DFT results

GaSb (F-43m), B on Ga's site at the Sb core of the 30° Shockley partial, Burgers vector 1/6⟨112⟩, line along ⟨110⟩, glide plane (111), core structure: glide set, with its core atoms paired along the line, one defect per 17.3 Å of line / r²SCAN / distance from B to its nearest atom (in the bulk, charge 0): 2.37 Å / Löwdin charge of B (in the bulk, charge 0): -0.61 e / relaxation volume (in the bulk, charge 0): -25.3 Å³